{"formula": "Nd5Ni2Sb", "sg": "I4/mcm", "case": "(100) surface, no spin", "xc": "r2SCAN", "E_surf [J/m^2]": 0.86}
{"formula": "(010) Mg2ZnS3 surface", "sg": "No. 9", "xc": "HSE06, as a correction to r²SCAN+rVV10", "HSE06 ionisation potential (IP) for the lowest-energy facet [eV]": 7.07, "depth of the HSE06 conduction band minimum below the vacuum level [eV]": 2.91}